1. CoCd3O4 (Pm): MACE-MPA-0 (machine-learned potential) volume 15.7 Å³ per atom